Relaxed structures from a DFT study of these cases:
- C on O's site with added H near the interface of amorphous Al2O3 on amorphous InGaZn4O7
- C on O's site near the interface of amorphous Al2O3 on amorphous InGaZn4O7

They can include metastable forms and reference structures, such as a clean host or a free molecule. Learned potentials proposed many of the starting structures, and made any amorphous part.

A periodic cell (Al52CGa11HIn11O154Zn44, charge +7), relaxed in r2SCAN:
274
Lattice="11 0 0 0 11 0 0 0 25.5228" pbc="T T T"
Zn 3.606 4.346 0.039
O 5.553 3.858 0.139
Zn 0.657 1.299 0.212
O 8.656 7.73 0.224
Al 10.786 4.521 0.348
Zn 2.353 6.954 0.369
Zn 10.605 7.843 0.442
Zn 5.181 8.659 0.424
Ga 6.733 0.488 0.528
O 7.118 9.724 0.61
In 7.648 5.835 0.681
O 3.288 8.816 0.808
Zn 8.666 2.357 1.351
O 3.027 5.561 1.429
O 6.078 7.215 1.473
O 3.975 1.865 1.669
O 10.461 1.568 1.791
O 7.777 4.012 2.031
O 6.928 1.383 2.116
O 10.875 4.438 2.142
O 0.891 7.604 2.115
In 5.744 3.201 2.201
In 7.758 8.466 2.189
Zn 4.473 6.565 2.334
Zn 1.347 5.692 2.509
O 8.743 6.625 2.626
Zn 2.37 8.903 2.59
Zn 10.601 10.9 2.706
Ga 3.063 0.959 2.992
O 1.651 10.705 2.953
O 9.517 9.363 3.072
Zn 0.324 2.767 3.174
O 4.902 4.899 3.23
Zn 10.469 7.664 3.475
In 8.909 4.813 3.622
O 3.803 7.933 3.634
O 6.943 9.641 3.723
Zn 6.318 0.674 3.836
O 2.157 2.394 3.825
O 4.372 10.992 3.887
O 5.469 2.541 4.304
O 1.887 5.473 4.407
Zn 5.208 9.079 4.431
In 3.427 3.901 4.476
O 10.14 3.402 4.7
Zn 5.757 5.817 4.688
Ga 8.622 10.071 4.695
O 10.246 0.236 4.778
O 0.963 8.479 4.858
Zn 1.052 10.46 4.896
Zn 2.57 7.257 4.99
O 9.888 6.45 5.098
O 7.531 5.066 5.275
O 7.624 0.514 5.421
O 6.33 7.449 5.487
Zn 4.199 0.626 5.703
In 0.282 4.915 5.703
Zn 9.37 1.673 5.864
Ga 8.098 6.917 5.907
O 4.603 4.739 5.952
O 8.852 8.77 6.042
In 6.391 3.312 6.062
O 2.335 0.206 6.184
O 4.912 9.784 6.413
In 10.774 8.068 6.521
O 1.648 3.626 6.607
O 3.184 7.56 6.826
Zn 1.444 1.71 6.895
O 5.289 1.588 6.954
Zn 5.181 7.971 7.024
Zn 6.541 10.956 6.954
O 8.159 2.653 7.13
Zn 2.842 9.509 7.061
O 0.344 6.219 7.481
O 10.644 1.457 7.565
Zn 4.392 5.342 7.739
O 8.418 6.854 7.799
O 0.979 9.181 7.823
O 5.809 3.963 8.223
Zn 2.005 7.046 8.288
Zn 4.374 2.459 8.401
Ga 1.697 3.96 8.415
Zn 0.065 10.781 8.409
Zn 9.653 2.874 8.527
O 5.511 6.785 8.489
Zn 7.022 2.478 8.717
Zn 7.002 5.586 8.72
O 7.049 10.429 8.742
O 2.503 2.289 8.775
O 2.878 5.24 8.943
Zn 9.938 5.832 8.903
In 8.167 8.568 8.999
O 8.471 4.537 9.325
O 0.131 4.052 9.363
O 9.498 10.1 9.539
O 4.279 9.316 9.612
O 5.513 1.764 9.902
O 1.153 0.023 10.11
O 8.461 2.091 10.12
O 2.102 7.479 10.147
Zn 5.382 7.827 10.137
Zn 5.401 10.784 10.056
Ga 8.164 0.249 10.305
O 10.025 7.158 10.392
O 7.239 7.576 10.6
In 2.526 9.497 10.67
In 2.11 1.789 10.803
Zn 2.998 5.356 10.904
Ga 8.205 3.797 11.036
Zn 10.681 10.141 11.089
Ga 0.644 7.208 11.211
Ga 5.213 2.866 11.338
O 3.473 3.465 11.326
Zn 0.111 4.303 11.314
O 6.804 10.649 11.395
O 3.463 0.287 11.532
O 6.441 4.233 11.488
O 4.319 6.794 11.62
O 9.376 4.962 11.873
Zn 8.62 7.026 11.886
O 9.354 0.161 12.024
O 0.473 2.507 11.975
O 0.761 8.875 11.995
O 1.326 5.681 12.168
Ga 9.974 1.681 12.783
C 4.151 7.22 12.815
Zn 7.809 10.014 12.832
O 5.471 1.891 13.02
Al 4.02 0.771 13.092
O 8.483 2.798 13.077
Zn 6.355 5.361 13.056
O 3.3 8.134 13.108
O 8.783 8.508 13.429
O 4.843 6.643 13.743
Zn 10.721 8.808 13.704
Zn 9.208 4.689 13.802
O 7.918 6.163 13.832
O 2.958 1.884 13.858
Zn 1.258 2.591 14.09
Al 1.216 5.586 14.064
Ga 7.08 2.264 14.174
H 3.609 5.465 14.187
O 4.227 10.405 14.176
Zn 4.316 3.175 14.28
O 2.95 4.748 14.261
O 0.286 7.062 14.32
O 7.144 0.181 14.398
O 10.787 1.389 14.371
O 0.028 4.236 14.377
O 1.251 9.928 14.446
O 6.211 4.018 14.511
Al 2.851 9.294 14.545
Al 7.847 7.618 14.917
O 6.358 8.714 14.976
Al 5.728 10.319 15.09
Al 0.369 0.121 15.406
Zn 4.883 7.509 15.656
O 9.792 10.417 15.775
Al 8.244 0.212 15.86
O 7.912 1.924 15.903
O 1.429 5.631 16.026
Al 10.956 6.985 16.073
O 9.164 7.857 16.087
O 3.244 8.59 16.1
O 1.677 3.126 16.192
Al 5.999 4.77 16.197
O 4.63 3.251 16.265
Al 0.135 4.186 16.251
Al 2.902 4.453 16.315
O 4.292 5.714 16.344
O 6.642 6.624 16.314
O 5.409 0.145 16.644
O 10.061 5.591 16.631
O 1.045 0.507 16.893
O 0.464 8.408 17.017
O 7.5 4.278 17.054
Al 9.742 9.184 17.076
O 10.057 3.17 17.224
Al 4.971 1.824 17.262
O 7.771 10.28 17.275
Al 1.765 1.906 17.525
Al 8.203 2.647 17.505
Al 2.146 8.676 17.613
Al 8.805 5.25 17.756
O 3.428 1.465 18
Al 6.612 7.161 18.046
O 3.056 4.455 18.117
Al 3.771 6.017 18.076
Al 6.213 10.306 18.084
O 6.394 2.301 18.25
O 2.668 7.24 18.512
O 5.359 6.137 18.708
O 8.039 6.513 18.717
O 5.9 8.67 18.728
O 9.073 1.645 18.798
O 9.67 9.463 18.807
O 2.426 9.972 18.759
O 1.22 2.758 18.966
Al 10.399 2.963 19.107
Al 3.496 0.26 19.298
O 9.241 4.373 19.252
O 5.292 0.085 19.401
Al 9.33 0.08 19.533
Al 5.983 3 19.818
Al 2.582 3.959 19.788
O 1.208 5.277 19.997
O 0.883 8.345 20.111
Al 10.163 8.366 20.107
O 4.175 2.994 20.186
O 6.702 4.548 20.282
Al 8.364 5.497 20.342
Al 2.09 6.945 20.297
O 10.92 0.251 20.365
Al 5.409 5.718 20.44
Al 5.109 8.558 20.523
Al 1.377 10.039 20.46
O 3.675 5.518 20.599
O 9.598 6.827 20.58
O 7.915 10.746 20.551
O 2.637 0.287 20.817
O 10.623 2.994 20.949
O 3.397 8.276 20.923
Al 6.298 0.259 21.039
O 6.166 1.994 21.232
O 6.037 7.167 21.181
Al 0.554 4.441 21.401
O 9.658 9.12 21.634
O 5.44 9.845 21.648
Al 10.896 1.437 21.752
Al 4.536 2.531 21.921
O 2.213 3.782 21.871
O 1.913 6.603 22.109
O 8.427 5.563 22.159
Al 9.155 7.276 22.274
Al 8.552 10.381 22.286
O 1.115 9.971 22.393
O 9.344 1.077 22.509
Al 3.343 5.304 22.493
Al 2.506 0.249 22.614
Al 3.064 8.032 22.732
O 4.156 1.043 22.759
O 4.84 4.087 22.756
O 1.248 1.579 22.918
O 6.96 0.225 22.956
O 10.842 4.798 22.978
O 7.747 7.985 23.024
O 4.327 6.79 23.076
Al 6.091 7.243 23.142
O 7.633 3.348 23.411
Al 9.034 4.542 23.421
O 10.549 7.47 23.352
Al 5.18 10.456 23.422
Al 7.992 1.623 23.531
Al 10.781 9.269 23.451
O 3.397 9.774 23.488
Al 1.749 3.22 23.725
Al 0.922 6.316 23.678
O 9.129 9.915 23.936
Al 6.13 4.22 24.016
O 2.356 5.019 24.022
O 5.856 8.828 24.146
O 6.621 5.885 24.246
O 2.061 7.81 24.221
O 3.179 2.706 24.639
Al 7.84 8.881 24.616
Al 2.238 9.533 25.018
O 5.149 0.357 25.093
O 0.523 3.121 25.083
O 0.431 9.486 25.149
O 9.159 4.682 25.184
O 8.093 1.437 25.254
O 2.28 0.305 25.425
Al 3.723 1.331 25.517
O 0.468 6.088 25.451

A periodic cell (Al52CGa11HIn11O154Zn44, charge +7), relaxed in r2SCAN:
274
Lattice="11 0 0 0 11 0 0 0 25.5228" pbc="T T T"
Zn 3.59 4.356 0.038
O 5.539 3.868 0.143
Zn 0.64 1.318 0.2
O 8.636 7.733 0.214
Al 10.753 4.535 0.345
Zn 2.33 6.941 0.35
Zn 5.162 8.656 0.419
Ga 6.717 0.494 0.518
Zn 10.581 7.845 0.472
O 7.107 9.731 0.596
In 7.621 5.838 0.679
O 3.271 8.812 0.808
Zn 8.65 2.36 1.344
O 3.012 5.568 1.429
O 6.061 7.218 1.47
O 3.963 1.866 1.67
O 10.447 1.574 1.781
O 7.763 4.014 2.034
O 6.916 1.385 2.108
O 10.856 4.444 2.139
O 0.877 7.598 2.121
In 5.73 3.203 2.203
In 7.745 8.47 2.175
Zn 4.46 6.562 2.337
Zn 1.336 5.687 2.511
O 8.728 6.629 2.623
Zn 2.359 8.895 2.591
Zn 10.6 10.898 2.679
O 1.644 10.701 2.942
Ga 3.056 0.956 2.995
O 9.512 9.364 3.047
Zn 0.313 2.767 3.165
O 4.888 4.899 3.241
Zn 10.454 7.664 3.48
In 8.902 4.818 3.621
O 3.795 7.931 3.635
O 6.934 9.637 3.711
Zn 6.309 0.667 3.827
O 2.146 2.392 3.823
O 4.367 10.985 3.884
O 5.457 2.536 4.304
O 1.881 5.462 4.407
Zn 5.207 9.067 4.437
In 3.42 3.891 4.489
O 10.136 3.4 4.697
Zn 5.743 5.812 4.702
Ga 8.619 10.071 4.67
O 10.238 0.239 4.756
O 0.959 8.476 4.854
Zn 1.037 10.459 4.883
Zn 2.56 7.245 4.982
O 9.885 6.438 5.095
O 7.523 5.069 5.279
O 7.618 0.505 5.41
O 6.315 7.447 5.495
Zn 4.21 0.615 5.704
In 0.28 4.903 5.705
Zn 9.369 1.665 5.849
Ga 8.089 6.926 5.905
O 4.598 4.722 5.971
O 8.851 8.762 6.001
In 6.392 3.303 6.056
O 2.337 0.211 6.156
O 4.908 9.773 6.419
In 10.762 8.059 6.517
O 1.659 3.62 6.612
O 3.177 7.557 6.817
Zn 1.44 1.702 6.88
Zn 6.556 10.92 6.949
O 5.312 1.566 6.954
Zn 5.17 7.962 7.042
Zn 2.797 9.495 7.004
O 8.165 2.646 7.111
O 0.355 6.211 7.474
O 10.646 1.456 7.558
Zn 4.4 5.295 7.772
O 8.434 6.878 7.798
O 0.954 9.206 7.785
O 5.827 3.931 8.235
Zn 2.026 7.006 8.277
Zn 4.386 2.423 8.397
Ga 1.71 3.938 8.424
Zn 0.06 10.786 8.419
Zn 9.659 2.887 8.502
O 5.515 6.754 8.485
Zn 7.03 2.417 8.689
Zn 7.024 5.571 8.693
O 7.096 10.42 8.741
O 2.523 2.272 8.786
Zn 9.961 5.838 8.903
O 2.889 5.208 8.991
In 8.196 8.558 9.054
O 8.502 4.539 9.291
O 0.141 4.036 9.358
O 9.53 10.097 9.59
O 4.347 9.279 9.693
O 5.531 1.716 9.892
Zn 5.489 10.737 10.04
O 1.186 0.015 10.103
O 8.472 2.095 10.102
O 2.092 7.527 10.093
Zn 5.385 7.737 10.166
Ga 8.226 0.263 10.351
O 10.044 7.17 10.386
O 7.248 7.532 10.618
In 2.558 9.497 10.662
In 2.142 1.757 10.813
Ga 8.237 3.8 11.002
Zn 3.002 5.245 10.964
Zn 10.729 10.155 11.132
Ga 0.678 7.209 11.191
Ga 5.275 2.832 11.319
Zn 0.134 4.289 11.311
O 3.517 3.379 11.395
O 6.863 10.631 11.419
O 6.475 4.22 11.46
O 3.467 0.258 11.621
O 4.259 6.714 11.617
O 9.398 4.953 11.85
Zn 8.655 7.009 11.888
O 0.562 2.526 12.014
O 0.816 8.87 12.002
O 9.424 0.213 12.056
O 1.344 5.669 12.127
Ga 10.063 1.725 12.843
C 4.171 7.127 12.827
Zn 7.891 10.034 12.867
O 5.518 1.904 13.007
Zn 6.393 5.348 13.036
Al 4.099 0.793 13.132
O 8.531 2.798 13.095
O 3.334 8.072 13.147
O 8.872 8.508 13.4
H 4.919 9.627 13.479
O 4.93 6.612 13.702
Zn 10.787 8.761 13.705
Zn 9.225 4.688 13.792
O 7.958 6.171 13.808
O 3.077 1.69 14.137
Zn 1.44 2.677 14.146
Al 1.314 5.526 14.054
O 4.46 10.245 14.081
Ga 7.103 2.295 14.173
Zn 4.286 3.287 14.177
O 2.789 4.512 14.286
O 0.492 7.084 14.335
O 7.239 0.225 14.397
O 10.911 1.444 14.409
O 10.991 4.291 14.417
O 6.244 4.024 14.492
O 1.299 9.93 14.475
Al 2.829 9.168 14.562
O 6.399 8.688 14.777
Al 7.912 7.62 14.892
Al 0.464 0.166 15.433
Al 6.044 10.287 15.371
Zn 4.939 7.469 15.579
Al 8.348 0.303 15.851
O 7.911 1.976 15.928
O 9.864 10.496 15.888
O 9.276 7.893 16.011
O 1.451 5.627 16.09
Al 0.095 6.933 16.074
O 3.327 8.599 16.122
O 4.632 3.29 16.23
Al 2.902 4.432 16.218
Al 5.963 4.758 16.171
O 1.62 3.116 16.252
Al 0.12 4.197 16.274
O 4.308 5.728 16.302
O 6.678 6.704 16.31
O 5.179 0.184 16.647
O 10.091 5.638 16.702
O 7.396 10.233 16.903
O 1.096 0.469 16.96
O 0.574 8.39 17.013
Al 9.938 9.142 17.03
O 7.466 4.327 17.052
Al 4.892 1.883 17.243
O 10.015 3.196 17.241
Al 8.157 2.702 17.531
Al 1.734 1.923 17.563
Al 2.231 8.7 17.64
Al 8.78 5.29 17.755
Al 3.751 6.018 18.006
Al 6.585 7.208 18.047
O 3.391 1.548 18.066
O 3.065 4.45 18.082
Al 6.058 10.359 18.078
O 6.344 2.325 18.242
O 2.68 7.243 18.524
O 5.32 6.185 18.689
O 8.005 6.545 18.728
O 5.856 8.72 18.739
O 9.565 9.475 18.716
O 9.032 1.617 18.761
O 2.478 9.981 18.796
O 1.176 2.777 18.994
Al 10.355 2.976 19.105
O 9.156 4.355 19.246
Al 3.459 0.333 19.343
O 5.247 0.14 19.434
Al 9.313 0.081 19.542
Al 2.56 3.981 19.749
Al 5.93 3.015 19.821
O 1.184 5.281 19.99
Al 10.104 8.362 20.045
O 0.832 8.359 20.062
O 4.129 3.004 20.209
O 6.644 4.57 20.275
Al 8.316 5.504 20.339
Al 2.06 6.948 20.289
O 10.898 0.242 20.356
Al 5.362 5.751 20.414
Al 5.054 8.585 20.527
Al 1.365 10.024 20.479
O 7.876 10.77 20.529
O 3.639 5.526 20.612
O 9.594 6.809 20.558
O 2.581 0.313 20.847
O 10.576 3.002 20.95
O 3.339 8.305 20.934
Al 6.271 0.284 21.052
O 6.133 2.02 21.244
O 5.986 7.193 21.174
Al 0.528 4.445 21.397
O 9.582 9.115 21.56
O 5.399 9.868 21.649
Al 10.872 1.441 21.746
Al 4.5 2.547 21.938
O 2.172 3.793 21.901
O 8.384 5.589 22.149
O 1.873 6.618 22.105
Al 9.128 7.303 22.242
Al 8.524 10.38 22.267
O 1.073 9.967 22.403
O 9.315 1.076 22.49
Al 3.31 5.315 22.497
Al 2.468 0.262 22.64
Al 3.024 8.042 22.737
O 4.122 1.056 22.773
O 4.801 4.096 22.779
O 6.938 0.232 22.948
O 1.205 1.584 22.934
O 10.802 4.822 22.967
O 7.716 7.997 23.011
O 4.291 6.806 23.079
Al 6.059 7.255 23.133
O 10.515 7.494 23.333
O 7.609 3.361 23.403
Al 8.999 4.569 23.411
Al 5.147 10.463 23.424
Al 7.972 1.634 23.517
Al 10.77 9.275 23.491
O 3.364 9.782 23.495
Al 1.72 3.239 23.728
Al 0.878 6.329 23.669
O 9.115 9.913 23.912
Al 6.107 4.231 24.015
O 2.326 5.043 24.033
O 5.829 8.837 24.141
O 6.592 5.898 24.241
O 2.016 7.827 24.221
Al 7.821 8.883 24.604
O 3.143 2.719 24.651
Al 2.217 9.539 25.034
O 5.129 0.367 25.091
O 0.49 3.139 25.077
O 8.077 1.444 25.241
O 9.127 4.694 25.177
O 0.407 9.496 25.183
O 2.259 0.314 25.417
O 0.43 6.103 25.444
Al 3.704 1.341 25.516

A periodic cell (Al52CGa11HIn11O154Zn44, charge +7), relaxed in r2SCAN:
274
Lattice="11 0 0 0 11 0 0 0 25.5228" pbc="T T T"
Al 3.718 1.327 0.001
Zn 3.613 4.344 0.034
O 5.56 3.869 0.139
Zn 0.651 1.296 0.19
O 8.649 7.732 0.221
Al 10.782 4.525 0.334
Zn 2.394 6.919 0.307
Zn 10.607 7.848 0.415
Zn 5.174 8.661 0.408
Ga 6.729 0.494 0.523
O 7.116 9.731 0.606
In 7.636 5.838 0.66
O 3.28 8.799 0.797
Zn 8.66 2.368 1.339
O 3.028 5.561 1.429
O 6.069 7.217 1.464
O 3.974 1.869 1.677
O 10.453 1.572 1.782
O 7.766 4.018 2.025
O 6.918 1.39 2.116
O 10.865 4.444 2.132
O 0.864 7.613 2.118
In 5.734 3.209 2.2
In 7.741 8.469 2.179
Zn 4.469 6.571 2.33
Zn 1.336 5.707 2.481
O 8.726 6.631 2.634
Zn 2.347 8.903 2.561
Zn 10.576 10.902 2.688
O 1.634 10.709 2.947
Ga 3.046 0.964 2.989
O 9.494 9.369 3.075
Zn 0.317 2.775 3.154
O 4.891 4.91 3.246
Zn 10.435 7.657 3.449
In 8.889 4.814 3.615
O 3.789 7.942 3.623
O 6.918 9.638 3.722
Zn 6.295 0.68 3.829
O 2.143 2.398 3.833
O 4.353 -0.001 3.897
O 5.448 2.553 4.312
O 1.869 5.47 4.394
Zn 5.183 9.086 4.43
In 3.42 3.905 4.481
O 10.127 3.405 4.693
Zn 5.726 5.822 4.712
Ga 8.592 10.074 4.689
O 10.214 0.241 4.776
O 0.96 8.496 4.861
Zn 1.024 10.482 4.876
Zn 2.548 7.254 4.954
O 9.87 6.458 5.099
O 7.51 5.07 5.275
O 7.595 0.518 5.418
O 6.305 7.453 5.506
Zn 4.175 0.642 5.705
In 0.267 4.911 5.686
Zn 9.351 1.674 5.86
Ga 8.071 6.907 5.912
O 4.574 4.741 5.991
O 8.811 8.774 6.046
In 6.37 3.319 6.074
O 2.302 0.23 6.177
O 4.859 9.782 6.43
In 10.732 8.07 6.486
O 1.647 3.661 6.633
O 3.175 7.548 6.8
Zn 1.436 1.744 6.9
Zn 6.515 10.955 6.946
O 5.273 1.589 6.957
Zn 5.163 7.969 7.038
Zn 2.787 9.498 6.972
O 8.155 2.665 7.125
O 0.309 6.212 7.469
O 10.643 1.448 7.567
Zn 4.368 5.328 7.798
O 8.407 6.848 7.802
O 0.958 9.148 7.801
Zn 1.945 7.033 8.182
O 5.788 3.965 8.26
Zn 4.385 2.441 8.428
Ga 1.696 4.001 8.438
Zn 0.074 10.764 8.396
Zn 9.658 2.872 8.523
O 5.474 6.793 8.517
Zn 7.044 2.513 8.73
O 7.041 10.391 8.715
O 2.511 2.336 8.802
Zn 6.988 5.612 8.79
Zn 9.913 5.828 8.914
In 8.168 8.578 8.974
O 2.845 5.29 9.069
O 8.455 4.527 9.342
O 0.112 4.061 9.353
O 9.507 10.098 9.54
O 4.298 9.261 9.848
O 5.554 1.707 9.89
Zn 5.473 10.735 10.045
O 1.151 0.032 10.105
O 8.477 2.093 10.115
O 2.055 7.629 10.061
Zn 5.451 7.787 10.207
Ga 8.217 0.263 10.336
H 2.892 7.247 10.383
O 10.088 7.171 10.382
O 7.293 7.473 10.553
In 2.083 1.799 10.809
In 2.549 9.641 10.83
Ga 8.222 3.788 11.07
Zn 3.029 5.063 11.07
Zn 10.677 10.132 11.096
Zn 0.086 4.322 11.307
Ga 0.641 7.205 11.291
Ga 5.304 2.751 11.371
O 3.544 3.295 11.424
O 6.876 10.585 11.379
O 6.441 4.203 11.478
O 3.448 0.375 11.613
O 4.123 6.739 11.553
O 9.376 4.995 11.873
Zn 8.65 7.038 11.907
O 9.406 0.204 12.04
O 0.499 2.554 11.966
O 0.805 8.895 11.992
O 1.366 5.678 12.112
Ga 10.035 1.722 12.826
C 4.092 7.181 12.783
Zn 7.867 10.043 12.875
O 5.524 1.855 13.046
Zn 6.362 5.358 13.043
O 8.502 2.803 13.056
O 3.226 8.071 13.116
Al 4.044 0.787 13.185
O 8.84 8.508 13.392
O 4.933 6.712 13.605
Zn 9.224 4.736 13.822
O 7.925 6.185 13.806
Zn 10.75 8.827 13.757
O 3.036 1.818 14.074
Al 1.302 5.564 14.093
O 4.272 10.331 14.141
Ga 7.099 2.287 14.187
Zn 1.389 2.709 14.15
Zn 4.284 3.319 14.216
O 2.811 4.601 14.281
O 0.35 7.062 14.281
O 7.175 0.169 14.405
O 10.901 1.453 14.373
O 10.998 4.283 14.393
O 1.283 9.945 14.448
O 6.247 4.029 14.484
Al 2.87 9.271 14.556
Al 7.857 7.601 14.935
O 6.394 8.702 14.972
Al 5.756 10.299 15.09
Al 0.42 0.165 15.408
Zn 4.904 7.465 15.572
O 9.829 10.451 15.752
Al 8.269 0.22 15.862
O 7.94 1.933 15.893
Al 10.989 6.982 16.049
O 9.208 7.896 16.043
O 1.41 5.673 16.062
O 3.276 8.576 16.101
O 1.627 3.151 16.242
O 4.698 3.264 16.248
Al 2.878 4.486 16.206
Al 5.989 4.741 16.186
Al 0.113 4.212 16.26
O 4.304 5.726 16.289
O 6.675 6.613 16.291
O 5.415 0.137 16.63
O 10.036 5.625 16.62
O 1.039 0.514 16.93
O 0.496 8.418 16.989
O 7.486 4.268 17.068
Al 9.798 9.202 17.054
Al 4.978 1.829 17.227
O 10.023 3.219 17.247
O 7.79 10.305 17.276
Al 1.772 1.923 17.532
Al 8.191 2.642 17.512
Al 2.171 8.669 17.604
Al 8.812 5.224 17.76
O 3.44 1.472 17.984
Al 3.769 6.021 18.003
Al 6.615 7.154 18.023
O 3.063 4.46 18.057
Al 6.224 10.31 18.073
O 6.4 2.272 18.249
O 2.678 7.234 18.506
O 5.344 6.144 18.677
O 8.033 6.499 18.708
O 5.917 8.67 18.713
O 9.083 1.646 18.797
O 9.689 9.464 18.79
O 2.442 9.965 18.751
O 1.225 2.762 18.981
Al 10.396 2.971 19.118
Al 3.503 0.265 19.28
O 9.243 4.379 19.281
O 5.293 0.069 19.396
Al 9.336 0.077 19.521
Al 2.586 3.97 19.722
Al 5.973 3.001 19.801
O 1.217 5.265 19.992
O 0.889 8.337 20.101
Al 10.169 8.37 20.098
O 4.163 3.002 20.168
O 6.685 4.552 20.27
Al 8.349 5.509 20.336
Al 2.105 6.935 20.284
O 10.925 0.244 20.361
Al 5.395 5.727 20.406
Al 1.39 10.033 20.44
Al 5.113 8.568 20.504
O 7.92 10.747 20.544
O 3.669 5.516 20.601
O 9.583 6.843 20.573
O 2.642 0.29 20.802
O 3.4 8.281 20.914
Al 6.298 0.261 21.024
O 10.631 2.987 20.959
O 6.15 1.995 21.218
O 6.028 7.167 21.166
Al 0.573 4.428 21.4
O 9.669 9.129 21.633
O 5.444 9.846 21.644
Al 10.902 1.427 21.75
Al 4.52 2.537 21.904
O 2.217 3.777 21.909
O 1.911 6.601 22.101
O 8.42 5.569 22.155
Al 9.149 7.28 22.266
Al 8.55 10.384 22.278
O 1.128 9.96 22.379
O 9.346 1.076 22.509
Al 3.343 5.304 22.491
Al 2.51 0.246 22.596
Al 3.058 8.039 22.716
O 4.152 1.05 22.755
O 4.833 4.082 22.761
O 1.248 1.563 22.927
O 6.958 0.232 22.951
O 10.842 4.807 22.97
O 7.741 7.992 23.011
O 4.321 6.799 23.075
Al 6.085 7.248 23.123
O 7.634 3.35 23.404
Al 9.036 4.544 23.406
O 10.54 7.473 23.352
Al 10.777 9.273 23.428
Al 5.179 10.464 23.412
Al 7.993 1.625 23.524
O 3.398 9.78 23.488
Al 1.755 3.219 23.723
Al 0.913 6.318 23.663
O 9.125 9.916 23.931
Al 6.13 4.221 24.004
O 2.364 5.034 24.036
O 5.859 8.834 24.14
O 6.613 5.89 24.234
O 2.05 7.82 24.204
Al 7.834 8.884 24.605
O 3.171 2.703 24.654
Al 2.233 9.534 25.01
O 5.145 0.361 25.093
O 0.517 3.122 25.074
O 0.425 9.497 25.133
O 9.154 4.687 25.173
O 8.088 1.443 25.251
O 0.47 6.093 25.446
O 2.28 0.297 25.459
